Computed values

PET-OMAD-S (machine-learned potential) run on cubic Laves phase Au2Pb finished: frequency of the lowest Γ-point optical mode (negative values denote imaginary frequencies) = -33.64 cm⁻¹